Simulation summary

- Ag2AlGaAs2I2(100) surface [#5], 15.3 Å thick film: PBEsol+D3 E_vac − E_VBM 4.8 eV
- CdBiO2Br(010) surface [#11], 4.2 Å thick film: DFT (PBE) E_vac − E_VBM 6.6 eV
- sellaite (MgF2), (001) slab, 10.8 Å thick film: PBE0@PBE E_vac − E_VBM 10.1 eV
- InGa4As5 [I-4], (100) surface, 13.7 Å film: hybrid DFT (HSE06) E_vac − E_VBM 5.3 eV
- AlBN2, slab cut parallel to the (010) plane, film thickness ~10 Å, plane indexed on the ordered lattice, Sc replacing the outermost Al atoms: DFT (PBE) E_vac − E_VBM 3.4 eV
- ordered In0.75Ga0.25Se [#6], atomically thin sheet, 1-layer slab: PBE+D3(BJ) (remark: doubtful) E_vac − E_VBM 5.9 eV
- PbGeS3 [P21/c], sheet, 1 layer: DFT (PBE) E_vac − E_VBM 5.7 eV
- HfSnO4(100) surface [#65], 6.7 Å thick film: DFT (PBE) E_vac − E_VBM 7.7 eV